DFT results

crystal & space group & functional & result \\
\hline
Cs3H2F & Immm, No. 71 & HSE & calculated band gap 3.74 eV \\
Cd5ZnTe2S2Se2 & Cm & HSE & density 5.336 g/cm³; mean distance to the nearest neighbour 2.574 Å; lattice constant a 22.60 Å; lattice constant b 4.306 Å; lattice constant c 7.067 Å; β of the conventional cell 90.47 ° \\